Calculated properties

rhombohedral Cu3Re2O10 [R-3m]
functional: r2SCAN+U
energy lowering from the most stable collinear to a spiral spin structure: 0.0 meV per magnetic atom
spin-spiral rotation angle per unit length: 0 ° per nm
angle away from parallel or antiparallel alignment for the spiral's nearest rotating spins: 0.00 degrees

orthorhombic Co3MnO4 [Pmn21]
functional: r2SCAN+U
largest atomic magnetic moment: 3.96 μ_B
μ0M: 0.48 T
energy by which FM order is favored over the best competing order: -90 meV per magnetic atom

tetragonal Cu2TaIr3S8(001) slab [I-42m]
functional: r2SCAN meta-GGA
ionization potential: 4.67 eV

monoclinic NiFeO2(OH)2 [Cc]
functional: r2SCAN+U
shear elastic modulus: 85 GPa
tensile modulus: 212 GPa

orthorhombic CrC3O6 [Pnnn]
functional: r2SCAN+U+rVV10
calculated Eg^dir: 3.53 eV

monoclinic BaSr5As3 [Cm]
functional: r2SCAN meta-GGA
E_form: -1.06 eV/atom

WAl2As4 [Pmn21]
functional: r2SCAN+rVV10
net magnetic moment μ: 0.00 Bohr magnetons per atom

tetragonal MgSn2Sb2 [I41/amd]
functional: r2SCAN+rVV10
E_form: -0.13 eV/atom

triclinic BiCrBPTe6 [P1]
functional: r2SCAN+rVV10
mean atomic volume: 30.4 Å³ per atom

Mo2S5 [P3m1]
functional: r2SCAN+rVV10
E_form: -0.83 eV/atom

orthorhombic SrRhO3
functional: DFT (PBEsol)
bulk modulus B: 82 GPa

MnV5N3 [Cm], (111) surface
functional: r2SCAN meta-GGA
specific surface energy: 2.26 J/m^2

L12 CrPt3 [Pm-3m]
functional: r2SCAN meta-GGA
crystal density: 17.85 g/cm3
cohesive energy Ec: 5.47 eV/atom
DOS at EF: 1.25 per eV per atom

hexagonal Re2FeB(10-10) slab [P63/mmc]
functional: r2SCAN meta-GGA
WF: 4.87 eV

orthorhombic CaYNiF7 [Pmn21]
functional: r2SCAN+U
largest atomic magnetic moment: 1.76 μ_B
μ0M: 0.00 T
energy by which FM order is favored over the best competing order: -6 meV per magnetic atom

TiTaF7 [I4mm]
functional: r2SCAN+U+rVV10
largest atomic magnetic moment: 0.68 μ_B
μ0M: 0.00 T
energy by which FM order is favored over the best competing order: -149 meV per magnetic atom

Mn8CuAl3B8 [P2/m]
functional: r2SCAN meta-GGA
E_form: -0.35 eV/atom

monoclinic Sn6Ge [C2/c]
functional: r2SCAN meta-GGA
crystal density: 5.57 g/cm3
decomposition energy ΔEd (compound minus competing phases): 18 meV atom⁻¹
cohesive energy Ec: 3.33 eV/atom
DOS at EF: 0.01 per eV per atom

monoclinic AgAu2NpSe6 [C2/m]
functional: r2SCAN+rVV10
E_form: -0.51 eV/atom

monoclinic Ca2(CN2)Cl2 [C2/m]
functional: HSE06 hybrid DFT
calculated Eg^dir: 6.13 eV

hexagonal yttria [P-3m1]
functional: DD-r2SCANH with spin-orbit coupling
calculated electronic band gap: 6.77 eV
experimental value: Y2O3 (cubic, Ia-3): band gap 5.6 eV

tetragonal LiCuMnGeO4 [I-4]
functional: r2SCAN+U
remark: the magnetic order is undecided
largest atomic magnetic moment: 4.06 μ_B
μ0M: 0.00 T
energy by which FM order is favored over the best competing order: -0.3 meV per magnetic atom

cubic Cm2Zr2O7 [Fd-3m]
functional: r2SCAN meta-GGA
shear elastic modulus: 92 GPa
tensile modulus: 234 GPa

monoclinic CaMnFeHfO6 [P21]
functional: HSE06 hybrid DFT
calculated Eg^dir: 2.32 eV

tetragonal K2Cu4Fe2S5 [I4/mmm]
functional: DFT (PBEsol)
E_form: -0.58 eV/atom

orthorhombic beryllium bromide [Pca21]
functional: rev-vdW-DF2
net magnetic moment μ: 0.00 Bohr magnetons per atom

orthorhombic NaCoH4 [Cmcm]
functional: r2SCAN meta-GGA
total releasable H2 content by weight: 4.69 %

orthorhombic Be3WN4 [Pmc21]
functional: r2SCAN meta-GGA
net magnetic moment μ: 0.00 Bohr magnetons per atom

orthorhombic CoIn2GaO6 [Amm2]
functional: r2SCAN meta-GGA
energy gain ΔE of the lowest spin order identified, collinear or noncollinear, vs. the candidate's own order: 0.0 meV per magnetic atom
stabilisation energy of non-collinear magnetic order at fixed crystal structure: 0.0 meV per magnetic atom
stabilisation energy of non-collinear magnetic order with respect to the lowest-energy collinear order: 0.0 meV per magnetic atom
noncoplanar stabilization energy relative to the most stable coplanar or collinear spin configuration: 0.0 meV per magnetic atom
magnetisation with non-collinear order allowed: 0.00 T
resultant moment per magnetic site with spin orientations relaxed: 0.00 μ_B

orthorhombic ordered PtGe0.5Si0.5 [Pmn21]
functional: r2SCAN meta-GGA
mean atomic volume: 15.7 Å³ per atom

triclinic Ni2O(SO4)2·9H2O [P1]
functional: r2SCAN+rVV10
E_form: -1.14 eV/atom

tetragonal CBi2 [P4/mmm]
functional: r2SCAN+rVV10
crystal density: 9.05 g/cm3
decomposition energy ΔEd (compound minus competing phases): 339 meV atom⁻¹
cohesive energy Ec: 3.93 eV/atom
DOS at EF: 0.50 per eV per atom